Calculated properties

1. the reaction Co(tmeda)Cl2* → CoCl2* + tmeda* on Co/Si-terminated CoSi(100) precovered with 6.4 Cl per nm², 1.56 nm² cell, tmeda: tetramethylethylenediamine: harmonic transition-state theory on RPBE//rev-vdW-DF2 (remark: the barrier may be far too high, as the path may not begin at the reactant's lowest pose; any barrier to entering the layer is left out; only an estimate, as no saddle converged; may be too fast, as any rise to the separated fragments isn't counted) log10 of the probability of reaction per impinging gas molecule at 300 °C, provided the layer does not block it -25.0